According to PET-OMat-S (machine-learned potential), TaNbC₂ (P6̄m2) (P = 5 GPa, initial space group P3m1) has an enthalpy relative to the P6̄m2 phase of 0.000 meV/atom.